First-principles data

HISS run on WCrMn4 (#216), Cu-for-Cr substitution, 1 in 4 (remark: doubtful: the cells may be in different spin or electronic states, so their differences needn't come from the stated change) finished: N(E) within ~0.4 eV of EF = 0.281 states/eV per atom
PBEsol run on Sn5HgSe6 (C2/m), (010) surface, 12.5 Å film finished: ionisation energy = 4.4 eV
HSE06 run on Mg3SeTe2 (#9) finished: a-axis lattice constant = 7.701 angstrom, b-axis length = 13.35 angstrom, unit cell dimension c = 7.689 angstrom
LDA run on VPt7(100) surface (#139), 7.8 Å film finished: E_vac − EF = 5.5 eV
r2SCAN+rVV10 run on HgCoC4N4Se4 (#82), B-for-C substitution, 12.5% B (remark: doubtful: the cell isn't fully relaxed) finished: net μ_spin per cell = 7 μ_B, largest atomic spin magnetic moment = 2.617 μ_B
HSE06 run on Nb14WZn (#123), neutral vacant Nb site (site 4 of 5), 32-atom cell, from the pure elements (remark: doubtful: it includes the strain energy of another functional's geometry) finished: E_form = 3.6 eV
HSE06 run on anti-CdI2-type dititanium oxide (#164), F-for-O substitution, 1 in 9 finished: N(E) within ~0.4 eV of EF = 0.289 states/eV per atom
AM05 run on FeNi2S4 (#141) finished: N(E) within ~0.4 eV of EF = 0.546 states/eV per atom
r2SCAN run on NiBiSe (#198) finished: N(E) within ~0.4 eV of EF = 0.480 states/eV per atom
PBEsol run on OsBiSe (P21/c), (010) surface, 9.6 Å film finished: surface energy = 1.1 J/m^2
PBEsol run on hexagonal vanadium diboride, S-for-B substitution, 1 in 16 finished: ΔE_sub = 5.3 eV
LDA run on beryllium oxide(110) surface (#216), 8.1 Å film finished: EA = 1.7 eV; vs expt.: BeO (P63mc): electron affinity = 1.5 eV
SevenNet-l3i5 (machine-learned potential) run on MnNi5P (P4/mmm), Pt substituting for Ni (11-fold site), 1 in 20 finished: ΔE_sub = 0.1 eV
r2SCAN run on NbFeB4 (P6/mmm), neutral Nb vacancy, 24-atom cell finished: average outward relaxation of the first-neighbor shell around the defect = -0.048 angstrom, largest displacement of a host atom = 0.049 angstrom
HSE06 run on CuAl2-type iron digermanide, Cr-for-Ge substitution, 1 in 16 (remark: doubtful) finished: net μ_spin per cell = 18.42 μ_B
HSE06 run on CaMn2Bi2 (#164), neutral vacant Mn site, 30-atom cell, from the pure elements (remark: doubtful: it includes the strain energy of another functional's geometry) finished: E_form = 1.7 eV
r2SCAN+rVV10 run on HfMoSn2Se8 (#12) finished: enthalpy of formation = -0.7 eV atom⁻¹
PET-OMat-S (machine-learned potential) run on Mn3IrSi(110) surface (#198), 8.8 Å film finished: surface energy = 2.1 J/m^2
r2SCAN+D4 run on w-boron nitride, Se-for-B substitution, 1 in 24 finished: net μ_spin per cell = 1 μ_B, largest atomic spin magnetic moment = 0.346 μ_B
PBEsol run on La12Y3Sc (P4/mmm), neutral Sc-on-Y antisite (site 1 of 2), 32-atom cell, from the pure elements finished: E_form = 0.1 eV
LDA run on cesium magnesium bromide(10-10) surface (#194), 19.6 Å film finished: EA = 2.1 eV
LDA run on Ca3RhIn3Ge2, (10-10) film, about 13 Å thick (on the ordered crystal's own axes), with Sr for the outermost Ca finished: E_vac − EF = 2.4 eV
r2SCAN run on MgCN2 (R-3m), Pd substituting for Mg, 1 in 16 finished: a-axis lattice constant = 3.261 angstrom, unit cell dimension c = 14.15 angstrom, doped-site bond distance d_avg, averaged over the 6 nearest neighbours = 2.276 angstrom, atomic volume change ΔΩ/Ω0 = 0.535 %
r2SCAN+D3(BJ) run on MoReS3Te (#6), free-standing 2D crystal, 2 layers (remark: doubtful) finished: E_vac − EF = 3.9 eV